Calculated properties

compound & space group & case & method & result \\
\hline
InAlAsSb & Pm & - & r²SCAN & volume 29 Å^3/atom \\
Ti & - & (001) film, about 12 Å thick, with Sb for the outermost Ti & r²SCAN & workfunction 4.3 eV \\